- Bi8Te9 [No. 166]: r²SCAN+rVV10 average on-site force constant of Bi 74 N/m, average on-site force constant of Te 66 N/m